NbSi2 (P6_222, hexagonal), free-standing [10-10] nanowire (d = 0.58 nm), wire stoichiometry Nb5Si10, 15 atoms in the 1D unit cell, temperature 300 K, axial current flow by PBEsol + non-self-consistent spin-orbit coupling on rescaled r2SCAN geometries (remark: not checked against measurements; partly reconstructed from the ideal cut) → ballistic Landauer conductance 0.988 G₀, ballistic Landauer conductance per cross-sectional area G/A 0.293 ×10¹⁵ S/m², Sharvin conductance per unit area relative to the bulk value 0.838, conductivity relative to bulk at the same constant relaxation time 0.369
ZrSi2 (Cmcm, orthorhombic), free-standing [001] nanowire (d = 1.56 nm), wire stoichiometry Zr14Si28, 42 atoms in the 1D unit cell, temperature 300 K, axial current flow by PBEsol on rescaled r2SCAN geometries (remark: not checked against measurements; partly reconstructed from the ideal cut) → ballistic Landauer conductance at μ − EF = -0.2 eV 4.23 G₀, ballistic Landauer conductance at μ − EF = -0.1 eV 6.43 G₀, ballistic Landauer conductance at μ − EF = +0.1 eV 6.87 G₀, ballistic Landauer conductance at μ − EF = +0.2 eV 5.89 G₀
Ta2N (P-3m1, trigonal), free-standing [10-10] nanowire (d = 0.82 nm), wire stoichiometry Ta14N7, 21 atoms in the 1D unit cell, temperature 300 K, axial current flow by PBEsol on rescaled r2SCAN geometries (remark: not checked against measurements) → ballistic Landauer conductance 2.22 G₀, ballistic Landauer conductance per cross-sectional area G/A 0.329 ×10¹⁵ S/m², Sharvin conductance per unit area relative to the bulk value 0.472, conductivity relative to bulk at the same constant relaxation time 0.108, majority-spin fraction of the ballistic conductance 52 %
Ni (Fm-3m, cubic), free-standing [100] nanowire (d = 1 nm), 26-atom repeat unit, axial transport at 300 K by r2SCAN on rescaled PBEsol geometries (remark: not checked against measurements; a lower magnetic state may have been missed) → ballistic Landauer conductance 10.6 G₀, ballistic Landauer conductance per cross-sectional area G/A 1.04 ×10¹⁵ S/m², Sharvin conductance per unit area relative to the bulk value 0.619, conductivity relative to bulk at the same constant relaxation time 0.632, majority-spin fraction of the ballistic conductance 53 %
PtSi (Pnma, orthorhombic), free-standing [010] nanowire (d = 1.35 nm), wire stoichiometry Pt17Si17, 34 atoms in the 1D unit cell, temperature 300 K, axial current flow by r2SCAN (remark: not checked against measurements) → ballistic Landauer conductance 8.98 G₀, ballistic Landauer conductance per cross-sectional area G/A 0.490 ×10¹⁵ S/m², Sharvin conductance per unit area relative to the bulk value 1.14, conductivity relative to bulk at the same constant relaxation time 0.738